1. W adatom on the Si/W-terminated (110) surface of C11b WSi2, bulk-truncated surface: r2SCAN + transition-state theory with r2SCAN vibrations (remark: this method missed its lab check on pure metals' adatoms; its lowest form is W on Si's site plus Si adatom; uses lower magnetic states in which it wasn't relaxed; this ideal face wouldn't be stable in equilibrium; may not be converged with the cell's size) log10 of the surface diffusion coefficient for mass transport times layer thickness, δD_s in cm³/s, at 100 °C along [-110] for the stoichiometric crystal -66.3, log10 of the surface diffusion coefficient for mass transport times layer thickness, δD_s in cm³/s, at 300 °C along [-110] for the stoichiometric crystal -46.5, log10 of the surface diffusion coefficient for mass transport times layer thickness, δD_s in cm³/s, at 400 °C along [-110] for the stoichiometric crystal -41.0